Formula, Symmetry, Functional, Maximum zone-centre vibrational frequency of the computational cell [cm⁻¹]
CaZnW2O8, No. 82, PET-OMAD-S (machine-learned potential), 884.9